First-principles data

Cd<sub>3</sub>Pb<sub>3</sub>SSe<sub>5</sub> in P3m1, no. 156 was studied in GGA-PBEsol, where its average volume per atom equals 25 A^3/atom.
CoIr<sub>2</sub>RuSi<sub>2</sub> in P3m1, no. 156 was studied in r2SCAN meta-GGA, where its average volume per atom equals 13 A^3/atom.
CGa<sub>2</sub>Sc<sub>4</sub> in I4/mmm, no. 139 was studied in r2SCAN meta-GGA, where its average volume per atom equals 19 A^3/atom.
Within HSE06 hybrid DFT, H<sub>2</sub>KO<sub>6</sub>RbS<sub>2</sub> in P1, no. 1 (-1.5% [001] uniaxial strain) is found to have an average volume per atom of 15 A^3/atom.
BaCu<sub>2</sub>Se<sub>4</sub>Si in I222, no. 23 (+1.6% [100] uniaxial strain) was studied in SevenNet-0 (machine-learned potential), where its average volume per atom equals 26 A^3/atom.
Within TM, Se<sub>2</sub>Te<sub>2</sub>V<sub>3</sub> in C2/m, no. 12 (nonmagnetic calculation) is found to have an average volume per atom of 19 A^3/atom.
MgIn2 in I4/mmm was studied in GGA-PBEsol, where its average volume per atom equals 24 A^3/atom.
Within r2SCAN meta-GGA, OSiSn<sub>3</sub> in Cmcm, no. 63 is found to have an average volume per atom of 21 A^3/atom.